Computed values

L12 MnZn3(111), 6.6 Å film; PBE (remark: not the ground state); average nearest-neighbor distance: 2.680 Å; film thickness measured between the outermost atomic centers: 4.628 Å; minimum interatomic distance: 2.669 Å
PbSb2Te4 [R-3m], Cl substituting for Te (3-fold site), 1 in 16; r2SCAN+rVV10; ΔE_sub: -0.1 eV
ordered ZnS0.5Te0.5(11-20) [R3m], 4.0 Å film; PBEsol; electron affinity (EA): 3.1 eV
wurtzite AlAs [P63mc]; HSE06; calculated largest Eg near the Fermi energy: 2.466 eV; calculated energy gap between occupied and unoccupied states: 2.466 eV; vs experiment: AlAs (F-43m): band gap 2.17 eV (300 K)
SnGeS2Se2 [Pm]; PBE+D3(BJ); calculated smallest valence-to-conduction band gap at the same k-point: 0.379 eV
KI (potassium iodide), (001) film, about 11 Å thick, with Na for the outermost K; PBE; ionization potential (IP): 6.1 eV
Ta2O5 (tantalum(V) oxide) [Cmmm], (010) facet, 19.5 Å film; r²SCAN; γ_surf: 0.8 J/m²
Si4Ge2CSn [P3m1]; LDA (remark: doubtful: it includes the strain energy of another functional's geometry); enthalpy of mixing ΔH_mix from the P3m1 end members Si4Ge3Sn and Si4C3Sn: 176.2 meV atom⁻¹
TiSSe, neutral antisite Se on the S sublattice (SeS) in a sheet, 36-atom cell, from the pure elements; PET-OMat-S (machine-learned potential); formation energy E_f: 0.3 eV
NbWS3Se [P3m1], neutral native W interstitial (W_{i}), under +2% of biaxial strain in the (0001) plane, 24-atom cell; PBE+D3(BJ) (remark: doubtful: the cells may differ in a second way, such as a distortion that only some of them made, so their differences needn't come from the stated change); largest host-atom relaxation distance: 2.951 Å
AlBN2 [Cm], neutral vacancy on the B sublattice (VB) (site 1 of 2), 32-atom cell, from the pure elements; PBE; formation energy E_f: 7.6 eV
HfZrTiSiO8 [I-4m2]; MACE-MPA-0 (machine-learned potential); elastic Debye temperature θD: 517.5 K
SnGe3SSe3 [Pm], As substitutional on Se (AsSe) (next to 2 Ge and 1 Sn), 1 in 12; rVV10; cell length a: 4.520 Å; length of lattice vector b: 3.940 Å; length of lattice vector c: 11.28 Å; average nearest-neighbor distance at the 3-coordinate dopant site: 2.675 Å; volume change per atom: -0.709 %
InGa2Al3P3As3 [Cm]; PET-OMAD-S+D3(BJ) (machine-learned potential); bulk modulus B: 75 GPa
Mo4Se7Te [P3m1], neutral Mo vacancy (site 1 of 4), 48-atom cell; r2SCAN+rVV10; calculated energy gap between occupied and unoccupied states: 0.000 eV
t-hafnium dioxide(101), 11.9 Å film; HSE06; calculated smallest valence-to-conduction band gap at the same k-point: 5.950 eV; vs experiment: bulk HfO2 (phase not stated): smallest direct gap 5.9 eV
GeSiO4 [I41md], (110) surface, 6.5 Å film; PBE; electron affinity (EA): 5.6 eV
ZrMoTe4 [P-6m2], Br substitutional on Te (BrTe) (next to 3 Mo), 2.78% Br; rev-vdW-DF2; cell length a: 3.704 Å; length of lattice vector c: 14.02 Å; average nearest-neighbor distance at the 3-coordinate dopant site: 2.658 Å; volume change per atom: -0.076 %
zabuyelite (dilithium carbonate) [C2/c], (001) facet, 5.6 Å film; PBE0@PBE; ionization potential (IP): 7.9 eV
TaV4Cr [F-43m], Nb substituting for Ta, 1 in 4; PET-OMat-S (machine-learned potential); ΔE_sub: 0.2 eV
VAuZn2 [P4/mmm]; PET-OMAD-S (machine-learned potential); mean atomic volume: 14 A^3/atom
PbSi2C3 [Imm2], Ga substitutional on Si (GaSi), 1 in 10; SevenNet-0 (machine-learned potential); ΔE_sub: 1.9 eV
2H-zinc(II) selenide(10-10), 14.0 Å film; PBE; ionization potential (IP): 5.7 eV; vs experiment: ZnSe (F-43m): ionisation energy 6.82 eV (vacuum-cleaved surface)
RhPtAl2(110) [P4/mmm], 4.4 Å film; PBE; γ_surf: 1.4 J/m²
Zn2SO [P3m1]; r²SCAN (remark: doubtful: it includes the strain energy of another functional's geometry); enthalpy of mixing ΔH_mix from the P63mc end members ZnO and ZnS: 149.3 meV atom⁻¹
TaMoS4 [P-6m2], Cr substitutional on Mo (CrMo), under +1% of biaxial strain in the (0001) plane, 1 in 4; r2SCAN+rVV10 (remark: doubtful: the cells may differ in a second way, such as a distortion that only some of them made, so their differences needn't come from the stated change); ΔE_sub: 1.3 eV
Mg3P2 (trimagnesium diphosphide) [P-3m1]; PBE0@PBE; calculated band gap: 2.5 eV; vs experiment: Mg3P2 (Ia-3): band gap 1.6 eV (approximate value)
Al3NO3 [R-3m], neutral vacancy on the Al sublattice (VAl) (next to 1 N and 3 O), 28-atom cell; HSE06; total spin moment per cell: 3 μB; maximum site-projected spin moment: 0.642 μB
WMoSe4, sheet; HSE06 (remark: doubtful: the step to a band edge, which was taken from another method's bands, may not hold here); ionization potential (IP): 5.4 eV
ordered In0.75Ga0.25N(010) [Cm], 8.6 Å film; HSEsol; electron affinity (EA): 4.6 eV
La2SO6(001) [C2/c], 15.9 Å film; PBE (remark: doubtful: it includes the strain energy of another functional's geometry); γ_surf: 0.8 J/m²
ordered SnS1.5Se0.5 [Cm]; PBE+D3(BJ); cell length a: 13.37 Å; length of lattice vector b: 3.706 Å; length of lattice vector c: 6.411 Å; ρ: 4.910 g/cm³; average nearest-neighbor distance: 2.602 Å; β angle of the conventional unit cell: 118.5 °